Computed values

r²SCAN+rVV10 predicts that Ba2Zn2Sb2O [P63/mmc] (at 300 K) has a median heat-carrier MFP of 22 nm, a median group velocity vg of the heat carriers of 1.9 km/s and a thermal-conductivity-weighted median phonon lifetime of 12 ps.

r²SCAN+rVV10 gives lanthanum copper telluride (LaCuTe2) [P2/m] a root-mean-square displacement of La along one axis at 0 K of 0.038 Å, a root-mean-square displacement of Cu along one axis at 0 K of 0.053 Å and a root-mean-square displacement of Te along one axis at 0 K of 0.039 Å.

r2SCAN meta-GGA gives CaLi2GeO4 [I-42m] an E_hull of 0.0 meV/atom, a cohesion energy of 5.01 eV per atom and a crystal density of 3.66 g/cm^3.

HSE06 + SOC gives electrons in delafossite AlAgO2 [R-3m] a thermopower at 900 K for a doping level of 1e+18 cm⁻³ of -590 uV/K, a thermopower at 900 K for a doping level of 1e+19 cm⁻³ of -392 uV/K, a thermopower at 900 K for a doping level of 1e+20 cm⁻³ of -205 uV/K and a thermopower at 900 K for a doping level of 1e+21 cm⁻³ of -72 uV/K.

r²SCAN + SOC predicts that electrons in palladium platinum selenide (PdPt3Se8) [R-3m] (remark: The undoped crystal's own electrons and holes change the coefficient by 10 μV/K or more up to 10²⁰ per cm³ at 300 K, up to 10²⁰ at 600 K and up to 10²⁰ at 900 K, and the second set's often at heavier doping and lower temperature too. Those values hang on the overlap, and on giving electrons and holes the same relaxation time. r2SCAN can close a real gap. HSE06 gives these bands a gap of 0.06 eV) has a thermopower at 900 K for a doping level of 1e+18 cm⁻³ of -35 uV/K, a thermopower at 900 K for a doping level of 1e+19 cm⁻³ of -38 uV/K, a thermopower at 900 K for a doping level of 1e+20 cm⁻³ of -58 uV/K and a thermopower at 900 K for a doping level of 1e+21 cm⁻³ of -82 uV/K.

r²SCAN+rVV10 gives strontium bismuth phosphide (Sr3BiP) [Pnma] (at 300 K) a frequency at which the normalised accumulated lattice thermal conductivity for 100 nm crystallites reaches 50% of 59 cm^-1 and a frequency at which the normalised accumulated lattice thermal conductivity for 100 nm crystallites reaches 90% of 153 cm^-1.

r2SCAN meta-GGA predicts that yttrium cobalt boride (YCoB2) [Pnma] has a ⟨ωph⟩ of 385 cm^-1, a Debye characteristic temperature from the first moment of the phonon spectrum of 739 K, a largest phonon band gap of 184 cm^-1, a zero-point energy of 71.6 meV/atom and a specific isochoric heat capacity cv at T = 298 K of 0.436 kJ/(kg K).

r2SCAN meta-GGA predicts that GaSbO4 [Cmmm] (at 300 K) has a lattice thermal conductivity κL of an individual 100 nm crystallite along the a axis of 18 W/m·K, a b-axis lattice thermal conductivity of a single 100 nm grain of 11 W/m·K and a κL along c in a single 100 nm grain of 26 W/m·K.

r²SCAN+U predicts that MnPO4 [C2/c] (at 600 K) has a frequency at which the normalised accumulated lattice thermal conductivity for 100 nm crystallites reaches 50% of 101 cm^-1 and a frequency at which the normalised accumulated lattice thermal conductivity for 100 nm crystallites reaches 90% of 345 cm^-1.

r²SCAN + SOC predicts that holes in double perovskite ReBa2LiO6 [Fm-3m] has a thermopower at 600 K for a doping level of 1e+18 cm⁻³ of 843 uV/K, a thermopower at 600 K for a doping level of 1e+19 cm⁻³ of 645 uV/K, a thermopower at 600 K for a doping level of 1e+20 cm⁻³ of 446 uV/K and a thermopower at 600 K for a doping level of 1e+21 cm⁻³ of 248 uV/K.

r2SCAN meta-GGA gives SrGe2O5 [Cmce] a largest ωLO among the polar modes of 897 cm^-1.

r²SCAN + SOC predicts that hexagonal Ge2Sb2Te5 [P-3m1] (remark: The undoped crystal's own electrons and holes change the coefficient by 10 μV/K or more up to 10¹⁹ per cm³ at 300 K, up to 10²⁰ at 600 K and up to 10²⁰ at 900 K, and the second set's often at heavier doping and lower temperature too. Those values, of which some even have their sign reversed, hang on the gap, and on giving electrons and holes the same relaxation time. r2SCAN usually makes a gap too narrow. HSE06 gives these bands a gap of 0.09 eV) has a thermoelectric power of the undoped crystal at 300 K with density-of-states scattering of 116 uV/K, a thermoelectric power of the undoped crystal at 600 K with density-of-states scattering of 67 uV/K and a thermoelectric power of the undoped crystal at 900 K with density-of-states scattering of 54 uV/K.

HSE06 + SOC predicts that holes in cadmium indium tin arsenide (CdIn2SnAs4) [I-42m] has a maximum PF/τ at 300 K with a Seebeck coefficient of at least 100 μV/K in magnitude of 5.2 ×10¹⁰ W/(m K² s) and a maximum PF/τ at 600 K with a Seebeck coefficient of at least 100 μV/K in magnitude of 24 ×10¹⁰ W/(m K² s).

r2SCAN meta-GGA predicts that WRu3 [P63/mmc] has a vibrational Helmholtz free energy at 50 K of 31 meV/atom, a vibrational Helmholtz free energy at 100 K of 29 meV/atom, a vibrational Helmholtz free energy at 200 K of 11 meV/atom, a vibrational Helmholtz free energy at 298 K of -16 meV/atom, a vibrational Helmholtz free energy at 600 K of -145 meV/atom and a vibrational Helmholtz free energy at 1000 K of -375 meV/atom.

r2SCAN meta-GGA gives dysprosium platinum silicide (DyPt2Si) [Pnma] an rms electron speed at EF of 0.37 ×10⁶ m/s, an electron–phonon coupling-weighted log-average phonon energy ħω_log of 11 meV, a root-mean-square phonon energy ħω_2 weighted by electron–phonon coupling of 18 meV, an electron-phonon coupling constant λ times mean square phonon energy of 150 meV², a λ-weighted median phonon energy of 9.7 meV and a highest phonon energy ħω_max of 45 meV.

r²SCAN + SOC predicts that electrons in calcium zinc phosphide (Ca2Zn2P3) [C2/m] (remark: The undoped crystal's own electrons and holes change the coefficient by 10 μV/K or more up to 10¹⁸ per cm³ at 600 K and up to 10¹⁹ at 900 K, and the second set's often at heavier doping and lower temperature too. Those values hang on the gap, and on giving electrons and holes the same relaxation time. r2SCAN usually makes a gap too narrow. HSE06 gives these bands a gap of 0.98 eV) has a thermopower at 600 K for a doping level of 1e+18 cm⁻³ of -488 uV/K, a thermopower at 600 K for a doping level of 1e+19 cm⁻³ of -385 uV/K, a thermopower at 600 K for a doping level of 1e+20 cm⁻³ of -192 uV/K and a thermopower at 600 K for a doping level of 1e+21 cm⁻³ of -32 uV/K.